Calculated properties

r2SCAN ΔSCF predicts that Ir_Hf in monoclinic HfO2 in P2_1/c, monoclinic (charge -3, atom: Hf with 7 O at 2.06 to 2.32 Å and 1 Ir at 2.66 Å, 2.7 Å from the defect) (remark: such values missed their lab check, which had only other elements; the frozen core may make Hf's shifts 10 to 20% too large) has a Hf 4f XPS chemical shift relative to the defect-free host of -1.09 eV, a Hf 4f BE shift due to initial-state effects, relative to the perfect lattice of -0.80 eV and a final-state contribution to the Hf 4f core-level shift relative to the perfect crystal of -0.29 eV.